With r²SCAN+rVV10, we obtain for HfCl4 adsorbed on bare Ti(0001) (coverage 0.84 per nm², intact) (remark: may include a change of the slab's magnetic state; the slab's magnetism is unchecked; the slab's magnetism is probably much exaggerated; at best metastable, as a reacted form is lower in r2SCAN+rVV10) a shortest bond from adsorbate Hf to surface Ti of 2.55 Å, a shortest bond from adsorbate Cl to surface Ti of 2.49 Å and a largest change in Hf-Cl bond length on adsorption of 0.293 Å.